{"compound": "In3Se2S2", "space_group": "C2/m", "system": "(001) surface, 13.3 Å film", "method": "r2SCAN", "mean nearest-neighbour (NN) spacing [Å]": 2.667, "distance between the top and bottom atomic planes of the slab [Å]": 11.80, "shortest nearest-neighbor distance [Å]": 2.582}